Formula	Space group	Case	Method	Remark	Result
CH3CHC on Si-terminated tetragonal MoSi2(112)	-	-	RPBE//rev-vdW-DF2	the same calculation in rev-vdW-DF2 missed its lab check; the surface itself rearranges	formation energy with CH4(g) and H2(g) as reference states 3.55 eV
gas-phase DI channel e⁻ + BiCl2 → 2e⁻ + BiCl⁺ + Cl	-	-	ωB97M-V//ωB97X-D3(BJ)	not checked against measurements	reaction threshold energy from thermochemistry at 0 K 10.93 eV
dimerized (100) face of Si0.5Ge0.5, each dimer carrying OH on its silicon atom and H on its germanium atom, with the OH groups zigzagging from side to side along the row	-	O atom (in Cl2HMoO2; bonded to Mo, and to Si and Ge of the surface) of reacted MoO2Cl2 (split into Cl2MoO (on Ge and H) and O (on Ge and Si)), surface coverage 0.82 nm⁻²	PBEsol ΔSCF on r²SCAN+rVV10 geometries	not checked against measurements; one random arrangement of the alloy; other products may be lower	O 1s binding energy minus that of O bonded to Mo in gaseous MoO2Cl2 -2.67 eV
freestanding (101)-oriented tetragonal ZrO2 (P42/nmc) thin film with a thickness of 5 cation layers	-	indexed using lattice parameters 3.6, 3.6 and 5.2 Å, applied biaxial strain of +3%, nothing adsorbed	r²SCAN+rVV10	this method missed its lab check; it may have no barrier to the lower form; only metastable	deviation of the cation interplanar spacing d_1,2 from its bulk value (planes indexed from the surface, averaged over the two film surfaces) -1.1 %; deviation of the cation interplanar spacing d_2,3 from its bulk value (planes indexed from the surface, averaged over the two film surfaces) 0.0 %
corundum (Al2O3)	-	complex of a substitutional C impurity at the Al site and H in an interstitial position (C_Al–H_i), q = 0	DFT (r2SCAN)	-	Bader charge on a single Al atom at 3.6 Å from the defect centre 2.51 e
clean Ru(0001)	-	reaction SiH4 → SiH3* + H* (dissociative adsorption), 1.01 nm² slab cell	rev-vdW-DF2//r²SCAN+rVV10	not checked against measurements; other bonds change too	E(product) − E(separated reactants) -2.94 eV
La2Ir7	R-3m	r2SCAN structure	HSE06 + Boltzmann transport with a constant mean free path	not checked against measurements	orbital contribution to the transverse MR ratio (3-axis avg., B·λ = 100 T·nm) 4.1 %; orbital contribution to the transverse MR ratio (3-axis avg., B·λ = 1000 T·nm) 86 %; orbital Δρ_∥/ρ_0 averaged over three axes at Bℓ = 100 T·nm 1.8 %; orbital Δρ_∥/ρ_0 averaged over three axes at Bℓ = 1000 T·nm 23 %
gas-phase reaction MgCp(OiPr) → MgCp + OiPr	-	-	a collision-limit estimate on r²SCAN-D4//PBE0-D3(BJ)	not checked against measurements	upper-bound log10 k(p→∞) at 200 °C, with k in s⁻¹ -23.9; upper-bound log10 k(p→∞) at 300 °C, with k in s⁻¹ -16.6; upper-bound log10 k(p→∞) at 400 °C, with k in s⁻¹ -11.4
AsPt5Zn	P4/mmm	r2SCAN-relaxed structure	hybrid DFT (HSE06)	-	Sharvin conductance per unit area through the (001) plane 0.445 ×10¹⁵ S/m²; Sharvin conductance per unit area through the (100) plane 0.480 ×10¹⁵ S/m²; Sharvin conductance per unit area through the (110) plane 0.496 ×10¹⁵ S/m²; Sharvin conductance per unit area through the (101) plane 0.482 ×10¹⁵ S/m²; Sharvin conductance per unit area through the (111) plane 0.496 ×10¹⁵ S/m²
bilayer of H-WSTe (S-W-Te from the bottom) on WSe2 sliding from AbA BcB to AbA CaC stacking	-	registry given bottom first, anions in caps, strained to a shared lattice constant a	r²SCAN+rVV10	not checked against measurements	interlayer binding energy (in AbA BcB stacking) 22.10 meV/Å²; sliding barrier (out of AbA BcB stacking) 19.07 meV per unit cell; sliding barrier per area (out of AbA BcB stacking) 1.991 meV/Å²; barrier height ΔE for sliding out of the AbA CaC registry 13.03 meV per unit cell; peak interlayer shear stress (out of AbA BcB stacking) 501 MPa
bare amorphous InGaZnO4	-	C atom (bonded to H, 2 C and Co; one of 5 alike) of intact adsorbed CoCp(CO)2, coverage 0.86 per nm²	HSE06 ΔSCF on r²SCAN+rVV10 geometries	its lab check passed, but had no case like this; one small patch, and a learned potential made the glass; a bond of the surface opens	E_B(C 1s) (adsorbate-free surface E_vac = 0, calibrated to one experimental line) 290.97 eV
amorphous oxide with a metal composition of In:Ga:Zn = 2:3:1	-	In atom (bonded to 6 O at 2.10 to 2.45 Å), undefected host, quenched structure no. 2	r²SCAN with semicore states	such values missed their lab check, which had only other elements; a learned potential made the glass	¹¹⁵In C_Q -227 MHz